Simulation summary

formula  case  functional  H-O distance at the transition state (a bond that the reaction forms) [Å]  Cu-O distance at the transition state (a bond that the reaction forms) [Å]  O-H distance at the transition state (a bond that the reaction breaks) [Å]  Cu-O distance at the transition state (a bond that the reaction breaks, shorter of two) [Å]  Cu-O distance at the transition state (a bond that the reaction breaks, longer of two) [Å]  lower bound on the transition state's imaginary frequency [cm-1]
α-cristobalite SiO2(101) surface with a single-silanol density of 4.9 nm⁻²  reaction O-H* + Cu(acac)2 → O-Cu(acac)* + Hacac (first ligand exchange), 1.63 nm² slab cell  r²SCAN+rVV10  1.43  2.06  1.04  1.95  2.55  52